First-principles data

derived from AMSET without the carriers' screening of phonons (r2SCAN's bands fitted to HSE06's, with spin-orbit coupling), and from the phonons' Boltzmann equation (r2SCAN+rVV10) gives InSe2 [P21/c] a peak n-type ZT at 600 K with the lattice thermal conductivity scaled from 300 K of 0.34.